According to PBEsol on HSE06 bands with spin–orbit coupling, trigonal C₂HfSi [P3m1] (uniaxially strained by -1.6% along [11̄00]) has a directionally averaged hole mobility at 300 K of 61.34 cm²/Vs, a hole mobility along the stress direction at 300 K of 79.85 cm²/Vs and an average μ_h normal to the stress axis at 300 K of 52.09 cm²/Vs.